Task: estimate the MACE-MPA-0 (machine-learned potential) result for HfCo3B [Pm-3m].
Answer: lowest optical-branch frequency at the BZ center (negative for an imaginary mode) 112.0 cm^-1

Q: What does vdW-DF-cx give for tungsten triselenide (WSe3) [Pm-3m, cubic] ((001) in-plane biaxial strain of +0.8%) (remark: doubtful)?
A: The lowest optical-branch frequency at the BZ center (negative for an imaginary mode) is -73.50 cm^-1.

Task: estimate the r2SCAN+D3(BJ) result for ordered SbN2Se1.5S0.5 [Cm, monoclinic].
Answer: density 3.814 g/cm^3, avg. NN distance rNN 2.053 Å, a 20.15 Å, b-axis length 3.792 Å, lattice parameter c 6.614 Å and lattice angle β of the conventional cell 101.6 degrees

Task: estimate the PBEsol+U result for Ba3GeS4O [R3m, rhombohedral].
Answer: V/N 27.7 Å^3/atom